Computed values

Crystal; Space group; Case; Theory; Remark; E_f [eV]
KP2BiSe6; P21; neutral Bi-on-Se antisite (site 5 of 6), 40-atom cell, from the pure elements; r²SCAN; -; 1.55
ZrNbGa; P4/nmm, no. 129; neutral antisite Nb on the Zr sublattice, 24 atoms per supercell, pure elements as reference; r²SCAN; -; 0.70
Ni4AuGa3; P4/mmm, no. 123; neutral antisite Au on the Ni sublattice, 32 atoms per supercell, pure elements as reference; r2SCAN+rVV10; -; 1.14
LiSr4B3N6; Im-3m, no. 229; neutral Sr vacancy, 28 atoms per supercell, pure elements as reference; MACE-MPA-0 (machine-learned potential); -; 3.66
Ti2RhC; R-3m; neutral Rh vacancy, 28-atom cell, from the pure elements; r2SCAN-L; doubtful: it includes the strain energy of another functional's geometry; 2.34
Nb2Cr3Si; P6_3/mmc, no. 194; neutral Nb vacancy, 36 atoms per supercell, pure elements as reference; PET-OMat-S (machine-learned potential); -; 4.00
LaPtPdAl2; P4/nmm, no. 129; neutral Pt vacancy, 30 atoms per supercell, pure elements as reference; GGA-PBEsol; -; 3.28
Ta3Nb5; P4/mmm, no. 123; neutral Ta vacancy (site 2 of 2), Nb-rich case, periodic cell with 32 atoms; GGA-PBEsol; -; 3.03
Y2TaNbSi2; P-4m2; neutral H interstitial, 24-atom cell, from the pure elements; r2SCAN+SOC; doubtful: it includes the strain energy of another functional's geometry; -1.05
NaSr4B3N6; Im-3m, no. 229; neutral Sr interstitial, 28 atoms per supercell, pure elements as reference; GGA-PBEsol; -; 5.14
Ca3Au4Zn2In2; P-3m1, no. 164; neutral Zn interstitial, 33 atoms per supercell, pure elements as reference; r²SCAN; doubtful; 0.25
CaMo6Te6; P-6, no. 174; neutral Te vacancy (site 2 of 2), 26 atoms per supercell, pure elements as reference; GGA-PBEsol; -; 2.65
InAlPSb; Pmm2, no. 25; neutral antisite Sb on the P sublattice (site 2 of 3), 24 atoms per supercell, pure elements as reference; GGA-PBEsol; -; 0.71
ZrTiSn; P31m, no. 157; neutral antisite Ti on the Zr sublattice, 27 atoms per supercell, pure elements as reference; optB88-vdW; doubtful: it includes the strain energy of another functional's geometry; 0.64
Mg2Cd4S3Se3; P3m1, no. 156; neutral Se vacancy (next to 1 Cd and 3 Mg), 48 atoms per supercell, pure elements as reference; GGA-PBEsol; -; 3.28
InGa2N2As; Imm2; neutral Ga vacancy (next to 2 N), 30-atom cell, from the pure elements; LDA; doubtful: it includes the strain energy of another functional's geometry; 0.52
ScAu4Zn3; P4/mmm; neutral Zn vacancy (site 3 of 3), 32-atom cell, from the pure elements; r2SCAN+SOC; -; 0.60
Ga3N2P; R3, no. 146; neutral O at an interstitial site, 24 atoms per supercell, pure elements as reference; GGA-PBEsol; -; -0.70
Sn3GeO8; Immm; neutral Ge-on-Sn antisite (site 1 of 2), 24-atom cell, from the pure elements; HSE; doubtful: it includes the strain energy of another functional's geometry; 0.60
Cd6SSe3Te2; Pm, no. 6; neutral antisite Se on the Te sublattice (site 1 of 2), 24 atoms per supercell, pure elements as reference; MACE-MPA-0+D3(BJ) (machine-learned potential); -; -0.51
CrPt6Ni; P4/mmm, no. 123; neutral Pt vacancy (next to 4 Ni and 8 Pt), 32 atoms per supercell, pure elements as reference; r²SCAN; doubtful: the cells may be in different spin or electronic states, so their differences needn't come from the stated change; 1.57
Ta3MoZn8; P3m1, no. 156; neutral Zn vacancy (site 3 of 4), 36 atoms per supercell, pure elements as reference; PET-MAD-S 1.6 (machine-learned potential); -; 1.63
Hf4Bi2AsP; P-3m1, no. 164; neutral P interstitial, 32 atoms per supercell, pure elements as reference; GGA-PBEsol; -; 2.40
PdSn2; Fm-3m, no. 225; neutral Sn vacancy, Pd-rich case, periodic cell with 24 atoms; MACE-MPA-0 (machine-learned potential); -; 0.39